Simulation summary

We ran r2SCAN on a (11-21)-oriented surface of Hf6CoAl2 (P-62m) (non-spin-polarized) and found that its surface energy γ is 2.0 J/m2.
We ran r²SCAN+rVV10 on the (010) surface of HgZn3S4 (Pmn21) and found that its surface energy γ is 0.5 J/m2.
We ran r2SCAN on a (221)-oriented surface of CsCl-type LaAg (Pm-3m) and found that its surface energy γ is 0.9 J/m2.
When a (111)-oriented surface of Ca5Ti2N6 (C2/c) is calculated with r2SCAN, the surface energy γ is 1.1 J/m2.
We ran r2SCAN on a (010)-oriented surface of Fe3Al3Ge2 (P-1) and found that its surface energy γ is 1.3 J/m2.
We ran r2SCAN on the (010) surface of LaAuS2 (Pnnm) and found that its surface energy γ is 0.4 J/m2.
We ran r2SCAN on a (22-1)-oriented surface of CdZn2O3 (Cc) (remark: may be polar) and found that its surface energy γ is 1.3 J/m2.
When a (213)-oriented surface of LiLuF4 (I41/a) is calculated with r2SCAN, the surface energy γ is 0.7 J/m2.
We ran PBEsol on the (111) surface of ZrVSi (P4/nmm) and found that its surface energy γ is 2.4 J/m2.
We ran r2SCAN on the (111) surface of NbSi15B8P8 (C2) (remark: perhaps lowered by a distortion) and found that its surface energy γ is 1.5 J/m2.
When a (100)-oriented surface of CuHg2AlTe4 (Pmn21) is calculated with r²SCAN+rVV10, the surface energy γ is 0.3 J/m2.
When a (111)-oriented surface of thortveitite-type Sc2Ge2O7 is calculated with r2SCAN, the surface energy γ is 1.1 J/m2.
We ran r²SCAN+rVV10 on the (010) surface of C8O4Se2 (Pnnm) and found that its surface energy γ is 0.2 J/m2.
When a (100)-oriented surface of LaGdO2 (I41/amd) is calculated with r2SCAN, the surface energy γ is 0.8 J/m2.
When a (114)-oriented surface of InGe2Sb (I-42d) is calculated with PBEsol, the surface energy γ is 0.6 J/m2.
When the (123) surface of Cu2ZnSnS4 (I-4) is calculated with r²SCAN+rVV10 (remark: may be polar), the surface energy γ is 0.7 J/m2.
We ran r²SCAN+rVV10 on a (101)-oriented surface of Mg2Ge2As3P (C2) and found that its surface energy γ is 0.8 J/m2.
When the (102) surface of Ni5B3 (I4/mcm) (no spin) is calculated with r2SCAN, the surface energy γ is 2.2 J/m2.
We ran r2SCAN on a (001)-oriented surface of Cu2SiTe3 (Cc) (remark: may be polar) and found that its surface energy γ is 0.4 J/m2.
We ran r²SCAN+rVV10 on the (100) surface of Li2ZnGeTe4 (I-4) and found that its surface energy γ is 0.4 J/m2.
When a (010)-oriented surface of FeAl3Si2 (Pbcn) (non-spin-polarized) is calculated with r2SCAN, the surface energy γ is 1.5 J/m2.
We ran r2SCAN on a (40-1)-oriented surface of Be2Ge2AsP3 (C2) and found that its surface energy γ is 1.1 J/m2.
When a (100)-oriented surface of CaRhIn (Pnma) is calculated with r²SCAN+rVV10, the surface energy γ is 1.2 J/m2.
When a (011)-oriented surface of SrAg2SnS4 (I222) is calculated with r2SCAN, the surface energy γ is 0.4 J/m2.
When a (10-1)-oriented surface of Bi4As3Se (Pm) is calculated with r²SCAN+rVV10, the surface energy γ is 0.4 J/m2.
When a (001)-oriented surface of Tb3Cu2Ge4 (C2/m) is calculated with r2SCAN, the surface energy γ is 1.2 J/m2.
We ran r2SCAN on a (100)-oriented surface of LiRuIn2 (Fm-3m) (remark: perhaps lowered by a distortion) and found that its surface energy γ is 1.3 J/m2.
When a (0001)-oriented surface of BN (P63/mmc) is calculated with r²SCAN+rVV10, the surface energy γ is 0.2 J/m2.
When a (21-31)-oriented surface of CaTa11N12 (R32) is calculated with r2SCAN, the surface energy γ is 2.5 J/m2.
When the (100) surface of NaPH2 (C2/c) is calculated with r²SCAN+rVV10, the surface energy γ is 0.2 J/m2.
When the (310) surface of SnIrO4 (Cmmm) is calculated with r2SCAN, the surface energy γ is 1.6 J/m2.
When a (12-32)-oriented surface of NaBS2 (R-3c) is calculated with r2SCAN (remark: perhaps lowered by a distortion), the surface energy γ is 0.2 J/m2.